With r²SCAN+rVV10, we obtain for a C atom (bonded to 3 H and C; one of 2 alike) of intact adsorbed 3-hexyne on clean (110) surface of molybdenum (coverage 0.89 × 10¹⁴ cm⁻²) a bond distance R(C–H) of 1.09 Å, a C–C bond length of 1.52 Å and a vertical offset Δz from the highest non-H atom of the pre-adsorption surface of 3.7 Å.
With r²SCAN+rVV10, we obtain for a C atom (in C3H8Si; bonded to 3 H and Si; one of 2 alike) of the adsorbed product of the step O-SiMe3* + H → O-SiMe2(CH2)* + H2 (earlier: SiMe3(NMe2) binds at O-H and loses NMe2 as HNMe2) on α-cristobalite SiO₂(101) surface with 4.9 single silanol groups per nm² (coverage 0.61 × 10¹⁴ cm⁻²) (remark: the product may have lower forms) a bond distance R(C–H) of 1.09 Å, a bond distance R(C–Si) of 1.86 Å and a vertical offset Δz from the highest non-H atom of the pre-adsorption surface of 1.7 Å.
Calculations on a C atom (in CH3; bonded to 3 H, and to 3 Ru of the surface) of reacted HfCp2Me2 (split into C11H13Hf (on Ru) and CH3 (on Ru)) on clean (0001) surface of ruthenium (coverage 0.99 × 10¹⁴ cm⁻²) with r²SCAN+rVV10 (remark: other products may be lower) yield a bond distance R(C–H) of 1.11 Å, a shortest C–Ru_surf bond distance of 2.26 Å, a maximum C–Ru bond distance to the substrate of 2.32 Å and a vertical offset Δz from the highest non-H atom of the pre-adsorption surface of 1.7 Å.
With r²SCAN+rVV10, we obtain for a C atom (bonded to H, 2 C and Hf; one of 5 alike) of intact adsorbed HfCp(NMe2)3 on clean Si(100)-p(2×2) surface with asymmetric dimers (coverage 0.85 × 10¹⁴ cm⁻²) (remark: partly dissociated, with a bond stretched by over 18%) a bond distance R(C–H) of 1.08 Å, a C–C bond length of 1.41 Å, a bond distance R(C–Hf) of 2.57 Å and a vertical offset Δz from the highest non-H atom of the pre-adsorption surface of 4.2 Å.